Calculated properties

the gas-phase dissociative electron attachment e⁻ + Ge(OH)(OtBu) → Ge(OH) + OtBu⁻ was studied in PBE0-D3(BJ)//ωB97X-D3(BJ) (remark: not checked against measurements), where its minimum energy thermochemically required for the reaction at 0 K equals 2.21 eV.

the gas-phase DEA reaction MoCl$_3$Br + e⁻ → MoCl$_3$⁻ + Br was studied in B2GP-PLYP-D3(BJ)//ωB97X-D3(BJ) (remark: not checked against measurements), where its minimum energy thermochemically required for the reaction at 0 K equals 0.56 eV.

the gas-phase dissociative ionization e⁻ + InBr3(NHMe2) → InBr2(NHMe2)⁺ + Br + 2 e⁻ was studied in r2SCAN-D4//ωB97X-D3(BJ) (remark: not checked against measurements), where its minimum energy thermochemically required for the reaction at 0 K equals 10.16 eV.

Within ωB97M-V//ωB97X-D3(BJ), the gas-phase dissociative ionization e⁻ + InF3(OMe2) → InF3⁺ + Me2O + 2 e⁻ (remark: not checked against measurements) is found to have a minimum energy thermochemically required for the reaction at 0 K of 14.13 eV.

Within ωB97M-V//ωB97X-D3(BJ), the gas-phase ion-pair dissociation e⁻ + WH$_3$ → WH$_2$⁺ (rearranged) + H⁻ + e⁻ (remark: not checked against measurements) is found to have a minimum energy thermochemically required for the reaction at 0 K of 10.48 eV.

Within PBE0-D3(BJ)//ωB97X-D3(BJ), the gas-phase dissociative ionization e⁻ + OsO4 → OsO3⁺ + O + 2 e⁻ (remark: not checked against measurements) is found to have a minimum energy thermochemically required for the reaction at 0 K of 15.61 eV.

the gas-phase dissociative electron attachment e⁻ + MeSO3H → CH3SO3⁻ + H (parent molecule: methanesulfonic acid) was studied in B2GP-PLYP-D3(BJ)//ωB97X-D3(BJ) (remark: not checked against measurements), where its minimum energy thermochemically required for the reaction at 0 K equals 0.13 eV.

Within ωB97M-V//ωB97X-D3(BJ), the gas-phase dissociative ionization e⁻ + Ga(C5Me5)Me2 → Ga(C5Me5)Me + CH3⁺ + 2 e⁻ (remark: not checked against measurements) is found to have a minimum energy thermochemically required for the reaction at 0 K of 12.76 eV.

the gas-phase dissociative ionization e⁻ + SiI2 → SiI + I⁺ + 2 e⁻ was studied in ωB97M-V//ωB97X-D3(BJ) (remark: not checked against measurements), where its minimum energy thermochemically required for the reaction at 0 K equals 13.14 eV.

the gas-phase dissociative ionization e⁻ + MoO(Me-amd)2 → Mo(Me-amd)2 + O⁺ + 2 e⁻ (Me-amd: N,N'-dimethylacetamidinato) was studied in B2GP-PLYP-D3(BJ)//ωB97X-D3(BJ) (remark: not checked against measurements), where its minimum energy thermochemically required for the reaction at 0 K equals 20.91 eV.

the gas-phase DEA reaction RhOBr + e⁻ → RhBr⁻ + O was studied in PBE0-D3(BJ)//ωB97X-D3(BJ) (remark: not checked against measurements), where its minimum energy thermochemically required for the reaction at 0 K equals 2.14 eV.

Within B2GP-PLYP-D3(BJ)//ωB97X-D3(BJ), the appearance of F⁺ from gaseous SiOF under electron impact (co-products: SiO + 2 e⁻) (remark: not checked against measurements) is found to have a minimum energy thermochemically required for the reaction at 0 K of 20.95 eV.